DFT results

DD-PBE0 on HSE06 geometries gives hafnium on the aluminum site paired with a hydrogen interstitial in wurtzite aluminum nitride (charge -1, spin 1/2, about C1 symmetry, nucleus: Al with 4 N at 1.87 to 1.90 Å, 5.38 Å from the atom with the most spin) (remark: the isotropic part lacks core polarization) a ²⁷Al Fermi contact coupling A_iso of 31.6 MHz and a ²⁷Al anisotropic hyperfine constant b (A∥ = a + 2b) of 1.25 MHz.